| Formula | Symmetry | Functional | Calculated least direct gap [eV] | Calculated band gap with spin-orbit coupling [eV] | Density [g/cm³] | Energy above competing phases [meV/atom] |
|---|---|---|---|---|---|---|
| monoclinic Cs4Li3MgSbTe3 | #12 | HSE06+D3 | 2.26 | 1.99 | 4.59 | 22 |